formula & symmetry & case & theory & remark & result \\
\hline
GaFeMnO$_{4}$ & #74 & - & r2SCAN+U, with HSE06's ε∞ & - & static dielectric constant κ 13.3 \\
B$_{2}$F$_{4}$ (tetrafluorodiborane) & #14 & - & HSE06 & - & computed lowest direct bandgap 6.78 eV \\
GaCa$_{4}$Si$_{3}$ & #25 & - & r2SCAN & - & magnetization M 0.00 Bohr magnetons per atom \\
ordered Mg$_{0.5}$Cd$_{0.5}$Te & #160 & - & HSE06 & - & computed lowest direct bandgap 2.22 eV; computed energy gap including spin-orbit interaction 1.93 eV \\
Ruddlesden-Popper Mn$_{2}$K$_{3}$F$_{7}$ & - & - & r2SCAN+U & - & magnetization M 0.00 Bohr magnetons per atom \\
ScY$_{2}$N$_{3}$ & #12 & - & B3LYP & - & static dielectric constant κ 89.9 \\
CdCu$_{2}$SiSe$_{2}$S$_{2}$ & #5 & - & HSE06 & - & computed energy gap 1.87 eV \\
Li$_{2}$KAs & #59 & bands: hse06, direction: fastest, kelvin: 300, field: 100, length: 50, screening: 0.128 & ensemble Monte Carlo (on r2SCAN's valleys corrected by HSE06, with an input set by hand) & with an input chosen by hand & peak electron drift velocity 1.27 10⁷ cm/s; field required for 90% of maximum electron velocity 96 kV/cm; field strength at which the electron drift velocity v$_{d}$ peaks 130 kV/cm; drop in electron drift velocity from its peak to its value at twice the peak field 32 %; electron v$_{d}$ (100 kV/cm) 1.18 10⁷ cm/s; average electron energy at 100 kV/cm 0.160 eV \\